First-principles data

According to DFT-r2SCAN, Al5As3S3 [Pmm2] (at 300 K) has a median speed of heat-carrying phonons along the lowest-κ direction of 1.7 km/s and a median relaxation time of heat-carrying phonons along the lowest-κ direction of 89 ps.

At the r2SCAN+rVV10 level, BaCa2OSb2Sr [I4mm] (at 600 kelvin) shows a median speed of heat-carrying phonons along the lowest-κ direction of 1.8 km/s and a median relaxation time of heat-carrying phonons along the lowest-κ direction of 15 ps.

According to DFT-r2SCAN, cesium lithium vanadium oxide (Cs2LiVO4) [Cmc21] (at 300 kelvin) has a median vg of heat-carrying phonons along the κ_max direction of 1.6 km/s and a median phonon lifetime (heat-carrying modes, κ_max direction) of 5.5 ps.

According to DFT-r2SCAN, AsPSnZn [R3m] (at 600 kelvin) has a median speed of heat-carrying phonons along the lowest-κ direction of 1.3 km/s and a median relaxation time of heat-carrying phonons along the lowest-κ direction of 39 ps.